| compound | symmetry | theory | average Cd-site bond length (12 nearest neighbors) [Å] |
|---|---|---|---|
| Cd2GaAl | C2/m | DFT-r2SCAN | 3.040 |